DFT results

| Compound | Symmetry | Case | Functional | Remark | Result |
|---|---|---|---|---|---|
| InAl4As4Sb | R3m | (11-20) surface, 6.2 Å film | SG4 | doubtful: it includes the strain energy of another functional's geometry | surface energy γ 0.7 J/m² |
| tetragonal CaLaCo₄As₄ (101) | P4/mmm, No. 123 | slab thickness = 7.4 Å | r2SCAN | - | DOS within ~0.2 eV of E_F 0.488 states/eV per atom; spin polarization near the Fermi level 6.10 % |